Simulation summary

BaNbO₆PbTa (I4/mmm) | PBEsol | density of states within about 0.4 eV of the Fermi energy: 0.313 states/eV per atom | formation energy referenced to the P4/mmm phases of BaPbTa₂O₆ and BaPbNb₂O₆: -4.910 meV atom⁻¹
Sc-Pd-Sn compound Sc₂Pd₃Sn₂ (R3m) | PET-OMat-S (machine-learned potential) | mean atomic volume: 19.7 Å³ per atom
scandium tin oxide Sc₃SnO (P4/mbm), (101) facet, film thickness 12.7 Å | r²SCAN+rVV10 | surface energy: 1.42 J/m²
BiGeSe₂Y₄ (P2/m), neutral point defect Seᵢ, pure-element reservoirs, 32-atom supercell | r²SCAN+rVV10 | defect formation energy: 0.69 eV